Simulation summary

[LDA on r2SCAN+rVV10 geometries] free-standing HfO₂ slab (parent phase: polar orthorhombic Pca21, orientation: (100), cation layers: 6), polarization along c, fluorine substituted for oxygen 2:1 on both surfaces, 1 O replaced per surface per 25 Å² cell (remark: not checked against measurements): surface energy per unit area (mean of both faces, relative to the crystal and free HF and H2O at 0 K) = 0.10 J/m², excess energy over the bulk monoclinic (P21/c) polymorph and free HF and H₂O molecules at 0 K = 75.2 meV per cation, energy of the uncleaved crystal above the bulk monoclinic phase (space group P21/c) = 48.6 meV per cation, ΔE_rxn per O exchanged for 2 F (clean-slab reference, HF consumed, H₂O formed, negative if favored) = -2.855 eV, absolute vacuum-level difference between the two surfaces = 0.00 eV
[HSE06 on r2SCAN+rVV10 geometries] a free-standing (001) film of 6 cation layers cut from monoclinic (P21/c) ZrO2, with 3 H2O taken up on each face per 27 Å² cell (remark: the same calculation in r2SCAN+rVV10 missed its lab check): surface energy per unit area (mean of both faces, relative to the crystal and free H2O at 0 K) = -0.25 J/m², reaction energy per H₂O taken up by the bare film (negative if exothermic) = -0.964 eV